DFT results

Compound & Case & Method & Result \\
\hline
VS2 & atomically thin sheet & DFT (PBEsol) & DOS near E_F (about ±0.2 eV) 0.555 states/eV per atom; spin polarization around the Fermi energy -11.41 %; highest spin magnetic moment among all atomic sites 0.684 μB \\
bcc Ni & - & DFT (PBEsol) & DOS near E_F (about ±0.2 eV) 1.839 states/eV per atom; mean magnitude of the group velocity on the Fermi surface 2.902 10⁵ m/s \\